First-principles data

We ran TASK on an O vacancy with 2 La in place of Hf and Zr beside it near the interface of orthorhombic Hf0.5Zr0.5O2(100) on amorphous SiO2 (0.3 Å from interface 1, on the orthorhombic Hf0.5Zr0.5O2 side) (remark: one site in one model; shallow levels aren't counted) and found that its preferred charge state with E_F at the top of the valence band of orthorhombic Hf0.5Zr0.5O2 is 0.00 e and its lowest-energy charge state with the Fermi level at the conduction-band minimum of orthorhombic Hf0.5Zr0.5O2 is -2 e.